- SrAlAmO4 (No. 107): DFT-r2SCAN field gradient Vzz (Sr) -3.61 ×10²¹ V/m², field gradient's asymmetry (Sr) 0.40, quadrupole coupling size (Sr) 26.6 MHz, highest NQR line (Sr) 4.38 MHz, field gradient Vzz (Al) 1.59 ×10²¹ V/m², field gradient's asymmetry (Al) 0.11
- K3NpZr2S6 (No. 12): DFT-r2SCAN plasma frequency 1.46 eV, rms Fermi velocity 3.25 ×10⁵ m/s, resistivity times mean free path 77.4 ×10⁻¹⁶ Ω m², lowest plasma frequency 0.56 eV, highest plasma frequency 2.39 eV, resistivity times mean free path along best axis 29.3 ×10⁻¹⁶ Ω m²
- NiMnSc2O6 (No. 14): r2SCAN+U elastic constant (C11) 338 GPa, elastic constant (C12) 157 GPa, elastic constant (C13) 123 GPa, elastic constant (C22) 423 GPa, elastic constant (C23) 151 GPa, elastic constant (C33) 248 GPa
- Ba2(O2)F2 (No. 14): DFT-r2SCAN energy above hull 94 meV/atom, cohesive energy 4.96 eV/atom, density 5.07 g/cm³
- K3UBr6 (P21/c): r2SCAN+U volume 37.6 Å³/atom
- CaAl2As2O7 (No. 155): DFT-r2SCAN elastic constant (C11) 154 GPa, elastic constant (C12) 74.5 GPa, elastic constant (C13) 29.9 GPa, elastic constant (C33) 120 GPa, elastic constant (C44) 16.2 GPa, elastic constant (C14) 4.2 GPa
- La2IrAuZn4 (No. 38): DFT-r2SCAN states at Fermi level with spin-orbit coupling 0.51 per eV per atom
- Y6O5F8 (No. 14): r2SCAN with spin–orbit coupling valence spin splitting 0.00 meV, valence spin splitting coefficient α 0.00 eV Å, conduction spin splitting 0.00 meV, conduction spin splitting coefficient α 0.00 eV Å
- Mg2GeSe4 (No. 121): r2SCAN+rVV10 mean Bader basin volume (Mg) 6.9 Å³, mean Bader basin volume (Ge) 15.6 Å³, mean Bader basin volume (Se) 40.1 Å³
- DyNi12B6 (No. 166): DFT-r2SCAN energy of formation -0.40 eV/atom
- Sr2Pd4Sn3Sb (No. 115): DFT-r2SCAN width of hyperbolic range 0.00 eV, mean interband ε2 from 800 to 2500 nm 36
- Y6GaAl2 (Immm): DFT-r2SCAN width of hyperbolic range 0.00 eV, mean interband ε2 from 800 to 2500 nm 37
- Bi2AsSe (No. 166): r2SCAN+rVV10 width of hyperbolic range 0.00 eV, mean interband ε2 from 800 to 2500 nm 46
- BaRh2Zn (No. 166): DFT-r2SCAN calculated band gap 0.00 eV
- C22H28MgN2O10 (P-1): r2SCAN+rVV10 electron mass (along c) 3.7 m_e, electron mass (at 20° from the normal to the ac plane) 38 m_e
- Ca3YPt8 (No. 160): DFT-r2SCAN resistivity times mean free path along worst axis 10.9 ×10⁻¹⁶ Ω m²
- LaMg4Co (Pmma): DFT-r2SCAN width of hyperbolic range 0.00 eV, mean interband ε2 from 800 to 2500 nm 40
- YIrSi (No. 129): DFT-r2SCAN mean Bader basin volume (Y) 16.9 Å³, mean Bader basin volume (Ir) 20.6 Å³, mean Bader basin volume (Si) 19.3 Å³
- EuMnTeO6 (No. 149): r2SCAN+U net moment 1.11 μB/atom
- TaMnCoRu (No. 216): DFT-r2SCAN mean Bader charge (Ta) 1.21 e, mean Bader charge (Mn) 0.58 e, mean Bader charge (Co) -0.53 e, mean Bader charge (Ru) -1.26 e
- Rb4LaCe3Te8 (No. 166): r2SCAN+rVV10 volume 39.9 Å³/atom
- Pd5In6 (No. 71): DFT-r2SCAN mean Bader charge (Pd) -0.66 e, mean Bader charge (In) 0.55 e
- La3IrPt2Ga3 (No. 189): DFT-r2SCAN energy of formation -1.03 eV/atom
- Rh6Ir2Cu (No. 12): DFT-r2SCAN absorption of a small sphere in water (400 to 700 nm) 6.9 μm²/μm³, absorption of a small sphere in water (700 to 1350 nm) 1.4 μm²/μm³
- VMn2Rh3 (No. 47): DFT-r2SCAN net moment 0.08 μB/atom
- Zn2WMoO6 (P21/c): r2SCAN+U field gradient Vzz (Zn) -5.37 ×10²¹ V/m², field gradient's asymmetry (Zn) 0.45, quadrupole coupling size (Zn) 15.8 MHz, highest NQR line (Zn) 4.58 MHz, field gradient Vzz (W) 23.6 ×10²¹ V/m², field gradient's asymmetry (W) 0.54
- Nb4SnB3 (P63/mmc): DFT-r2SCAN permittivity at 633 nm (ε1) 12, permittivity at 633 nm (ε2) 21
- Sc2NiSi2 (No. 12): DFT-r2SCAN elastic constant (C44) 81.1 GPa, elastic constant (C55) 81.9 GPa, elastic constant (C66) 78.9 GPa, elastic constant (C15) 5.1 GPa, elastic constant (C25) 3.1 GPa, elastic constant (C35) 3.1 GPa
- Mg2Rh5AuB2 (No. 127): DFT-r2SCAN mean Bader charge (Mg) 1.63 e, mean Bader charge (Rh) -0.58 e, mean Bader charge (Au) -0.45 e, mean Bader charge (B) 0.05 e
- Ba2As3O6Br (No. 11): r2SCAN shifted to the HSE06 gap refractive index at long wavelengths 1.85, electronic permittivity 3.42, refractive index at 589 nm 1.89, birefringence at long wavelengths 0.055, birefringence at 589 nm 0.060, Abbe number 31
- Y2MnIr4Si3 (No. 115): DFT-r2SCAN mean Bader charge (Y) 1.83 e, mean Bader charge (Mn) 0.71 e, mean Bader charge (Ir) -1.86 e, mean Bader charge (Si) 1.02 e
- Pt12CuZn3 (No. 123): DFT-r2SCAN states at Fermi level with spin-orbit coupling 0.82 per eV per atom, cohesive energy with spin-orbit coupling 4.67 eV/atom